Computed values

KLiTe (P-6m2, #187), carriers: holes by PBEsol, with HSE06's band energies → relative contribution of acoustic phonons to the hole resistivity 5 %, m*_DOS,h (HSE06 bands) 1.03 m0
NaBeN (P-6m2), carriers: holes by PBEsol, with HSE06's band energies → relative contribution of acoustic phonons to the hole resistivity 15 %, m*_DOS,h (HSE06 bands) 3.58 m0